Task: estimate the r2SCAN+rVV10 result for Ba2Ru3ZnP4 (0 0 1) [P42/mcm, #132].
Answer: E_surf 0.91 J/m^2

Task: estimate the DFT-r2SCAN result for CaAu12Pb3Bi2 (0 1 0) [Imm2, #44].
Answer: E_surf 0.67 J/m^2

Task: estimate the r2SCAN+rVV10 result for La4Bi (3 1 0) [I4/m, #87].
Answer: E_surf 0.82 J/m^2

Task: estimate the DFT-PBE result for SrNiSn3 (0 0 1) [I4mm, #107] (spin-paired calculation).
Answer: E_surf 0.69 J/m^2

Task: estimate the r2SCAN+rVV10 result for GeNbS (1 1 1) [P4/nmm, #129].
Answer: E_surf 0.76 J/m^2

Q: What does DFT-r2SCAN give for IrBe (2 1 0) [Pm-3m, #221]?
A: The E_surf is 2.78 J/m^2.

Task: estimate the r2SCAN+rVV10 result for Ca2ZnN2 (1 1 0) [I4/mmm, #139].
Answer: E_surf 0.83 J/m^2

Task: estimate the DFT-r2SCAN result for Dy (1 0 0) [Im-3m, #229].
Answer: E_surf 0.86 J/m^2

Task: estimate the r2SCAN+rVV10 result for the (100) surface of zinc-blende GeSi [F-43m] (remark: may be polar).
Answer: E_surf 1.47 J/m^2

Q: What does DFT-r2SCAN give for Ba2Rh9B6 (10-11) [P6/mmm, #191]?
A: The E_surf is 1.72 J/m^2.

Task: estimate the DFT-r2SCAN result for 1H-CaAlSi (10-11) [P-6m2, #187].
Answer: E_surf 0.82 J/m^2

Q: What does DFT-r2SCAN give for the (001) surface of Ca2Pd2Ag [Immm]?
A: The E_surf is 0.90 J/m^2.

Task: estimate the DFT-r2SCAN result for Er3Pt2 (01-12) [P-3m1, #164].
Answer: E_surf 1.26 J/m^2

Task: estimate the DFT-r2SCAN result for the (100) surface of LiCaPtSb [F-43m].
Answer: E_surf 0.60 J/m^2

Task: estimate the r2SCAN+rVV10 result for HgSnCl6 (11-20) [P312, #149].
Answer: E_surf 0.27 J/m^2

Task: estimate the DFT-r2SCAN result for Au2ZrSn (3 3 1) [Fm-3m, #225].
Answer: E_surf 0.65 J/m^2

Q: What does DFT-r2SCAN give for Pt3B12S8 (01-12) [R-3m, #166]?
A: The E_surf is 0.93 J/m^2.

Q: What does DFT-PBE give for PdCu2 (0001) [P-3m1, #164]?
A: The E_surf is 1.35 J/m^2.

Task: estimate the DFT-r2SCAN result for Pd3Bi2S2 (3 1 0) [I213, #199].
Answer: E_surf 0.66 J/m^2

Q: What does r2SCAN+rVV10 give for the (0001) surface of CsKCu4Si2 [P63/mmc] (another cut)?
A: The E_surf is 0.72 J/m^2.

Task: estimate the DFT-r2SCAN result for Ba3Rh7B6 (1 1 0) [F222, #22].
Answer: E_surf 1.17 J/m^2

Q: What does r2SCAN+rVV10 give for the (130) surface of CsBaInSe3 [Cmcm]?
A: The E_surf is 0.30 J/m^2.

Q: What does r2SCAN+rVV10 give for KZnAs (0 0 1) [P4/nmm, #129]?
A: The E_surf is 0.21 J/m^2.

Q: What does r2SCAN+rVV10 give for RbYS2 (10-11) [P-3m1, #164]?
A: The E_surf is 0.61 J/m^2.

Q: What does DFT-r2SCAN give for Ba3Re2Os4P6 (0 0 1) [I4/mmm, #139] (another termination)?
A: The E_surf is 1.03 J/m^2.

Task: estimate the r2SCAN+rVV10 result for the (001) surface of Ba8Ge8H3 [Cmm2].
Answer: E_surf 0.47 J/m^2

Task: estimate the DFT-PBE result for CsNi4S4 (0001) [R-3m, #166] (spin-paired calculation).
Answer: E_surf 0.18 J/m^2

Task: estimate the DFT-PBE result for the (001) surface of CsAcOs4P4 [P4/mmm].
Answer: E_surf 0.26 J/m^2

Q: What does DFT-r2SCAN give for the (100) surface of Nb2HSe4 [Pmma]?
A: The E_surf is 0.04 J/m^2.

Q: What does DFT-r2SCAN give for the (01-12) surface of delafossite CuGaO2 [R-3m]?
A: The E_surf is 0.86 J/m^2.

Task: estimate the DFT-PBE result for the (111) surface of Th3Sb [Pm-3m].
Answer: E_surf 0.93 J/m^2

Q: What does DFT-r2SCAN give for ZrVSi (0 0 1) [P4/nmm, #129]?
A: The E_surf is 2.09 J/m^2.